## Sc in place of Al paired with Sc in place of Al at the 180° domain wall on (10-10) in wurtzite AlN, the zigzag inversion boundary IDB*, charge 0, defect at (0.333, 0.667, 0) and (-0.667, -0.333, 0) of the non-polar parent's cell, one defect per 93 Å² of wall, wall moving held flat
LDA on r2SCAN+rVV10 geometries results
remark: not checked against measurements
overall energy barrier for the domain wall to pass the defect, easier direction: 3.063 eV
overall migration barrier of the domain wall past the defect in the harder direction: 3.079 eV
Eb of the pristine domain wall (same wall area): 2.976 eV